First-principles data

According to LDA, a Ta-for-Ti substitution in Ti4Ir7Si6 (Im-3m, no. 229) (1 in 8) has a density of states within about 0.4 eV of the Fermi level of 0.774 states/eV per atom. At the PBEsol level, a neutral Te-site vacancy (next to 4 Zn) in Be2Zn2STe3 (P-4m2, no. 115) (32-atom cell, from the pure elements) (remark: doubtful: this method may have relaxed the cell to another structure than the given one) shows a formation energy of 2.88 eV. At the LDA level, a S-for-N substitution (site 1 of 3) in SrMg2CrN4 (Pmn2_1, no. 31) (1 in 16) (remark: doubtful: it includes the strain energy of another functional's geometry) shows a substitution energy of 0.09 eV. At the WC level, ScCu2Si (Cmcm, no. 63) (remark: doubtful: it includes the strain energy of another functional's geometry) shows a formation energy of -0.49 eV per atom. According to PBEsol+D3, the (010) surface of K5H3F2 (C2/m) (7.7 Å film) has an ionization energy of 3.14 eV. At the r2SCAN+rVV10 level, the (010) surface of Nb8Fe (Fmmm) (9.7 Å film) shows a work function of 4.04 eV. At the HSE06 level, a neutral Hf vacancy (next to 2 Hf, 4 In and 8 Zn) in Hf2Zn3In (Fmmm) (36-atom cell) shows a density of states within about 0.4 eV of the Fermi level of 0.399 states/eV per atom. At the HSE06 level, the (11-20) surface plane of Co4NiCu (P3m1, no. 156) (6.1 Å film) shows a calculated band gap of 0.00 eV. At the r2SCAN level, a neutral O-site vacancy (site 3 of 3) in KVS2O8 (C2/m, no. 12) (36-atom cell) shows a mean outward shift of the defect site's first shell of neighbours of -0.338 Å and a largest shift of a host atom of 0.603 Å. According to r2SCAN, Sb2Ge2O7 (C2/m, no. 12) has a hole mass (harmonic mean over directions) of 1.330 m_e. According to r2SCAN+rVV10, Cu2Al5 (R-3m, no. 166) has a density of states within about 0.4 eV of the Fermi level of 0.327 states/eV per atom. According to PBEsol, LiCd2GaSe2S2 (Fmm2, no. 42) has a calculated band gap of 1.52 eV. At the r2SCAN level, neutral Ga on the Sc site (site 3 of 4) in Sc7GaN8 (C2/m, no. 12) (32-atom cell) shows a mean outward shift of the defect site's first shell of neighbours of -0.016 Å and a largest shift of a host atom of 0.019 Å. At the PBEsol level, YScAgCu (F-43m, no. 216) shows a volume of 19.9 Å³ per atom. According to MACE-MPA-0 (machine-learned potential), the (100) surface plane of Ca2CdBi2 (Cmc2_1, no. 36) (9.5 Å film) has a surface energy of 0.63 J/m². According to r2SCAN+SOC, a Ta-for-Zr substitution (8-fold site) in Zr4MnRh3 (P4/mmm, no. 123) (1 in 16) has a density of states within about 0.4 eV of the Fermi level of 0.737 states/eV per atom. At the HSE06 level, K3NbO2SeS (Cm) shows a mean distance from S to its nearest neighbour of 2.331 Å and a mean distance from Se to its nearest neighbour of 2.480 Å. At the optB88-vdW level, the (100) surface of YPd2Ge2 (I4/mmm) (8.4 Å film) (remark: doubtful: it includes the strain energy of another functional's geometry) shows a surface energy of 1.43 J/m². According to r2SCAN, a Pb-for-Cu substitution in CaLaCuSe2Te (Cmcm, no. 63) (1 in 6) has a substitution energy of 2.43 eV. At the PET-OMat-S (machine-learned potential) level, Fe2CoPtB2 (Fmm2, no. 42) shows a volume of 9.9 Å³ per atom. According to r2SCAN+SOC, BaSi (Pnma) has a density of states within about 0.4 eV of the Fermi level of 0.352 states/eV per atom. According to PBEsol, an As-for-Sn substitution in ScSnO2 (R-3m, no. 166) (1 in 7) has a density of states within about 0.4 eV of the Fermi level of 0.135 states/eV per atom. According to r2SCAN, Se substituting for Te (next to 3 Cu and 1 Sn) in Cu2SnTe3 (Cm) (1 in 15) has a lattice constant a of 7.452 Å, a lattice constant b of 12.93 Å, a lattice constant c of 4.343 Å, a mean distance from the doped site to its 4 nearest neighbours of 2.473 Å and a change in volume per atom of -1.313 %. According to MS0, the (11-20) surface plane of CaGeSeO6 (P312, no. 149) (7.3 Å film) has an electron affinity of 4.54 eV.